DFT results

At the r²SCAN+D4 level, TiSe5 in Fmm2 shows a luminous transmittance in daylight (10 nm film) of 44 %, a width of the energy window where the principal components of Re ε differ in sign of 0.00 eV, a chroma in the L*a*b* color space of 9, a CIE 1976 lightness (L*) of 72, a CIE a* of 4 and a b* color value (+ yellow, − blue) of 8.